Calculated properties

formula  space group  case  method  mean Ir 4f7/2 BE (with core hole) [eV]  range of Ir 4f7/2 core-level binding energies across sites [eV]
NaTiIr2  Fm-3m  element: Ir  r2SCAN, with a core hole  59.57  0.00